Computed values

- MnSnO<sub>3</sub> [C2/c]: r2SCAN+U VB1–VB2 splitting in the spin channel of the VBM 0.06 eV
- KNa<sub>2</sub>NiO<sub>2</sub> [I4/mmm]: r2SCAN meta-GGA VB1–VB2 splitting in the spin channel of the VBM 0.49 eV
- Ba<sub>2</sub>NiF<sub>6</sub> [P-3m1]: r2SCAN+U VB1–VB2 splitting in the spin channel of the VBM 0.01 eV
- Li2BaIrCl8 [P-1]: r2SCAN+rVV10 VB1–VB2 splitting in the spin channel of the VBM 0.00 eV
- CsLiPuTe<sub>3</sub> [Cmcm]: r2SCAN+rVV10 VB1–VB2 splitting in the spin channel of the VBM 0.00 eV
- Ag<sub>2</sub>MnGeTe<sub>4</sub> [I-42m]: r2SCAN+rVV10 VB1–VB2 splitting in the spin channel of the VBM 0.00 eV
- Mg<sub>6</sub>MnN<sub>5</sub> [P6<sub>3</sub>/mcm]: r2SCAN meta-GGA VB1–VB2 splitting in the spin channel of the VBM 0.00 eV
- Ba<sub>2</sub>YFe<sub>3</sub>O<sub>8</sub> [P4/mmm]: r2SCAN+U VB1–VB2 splitting in the spin channel of the VBM 1.08 eV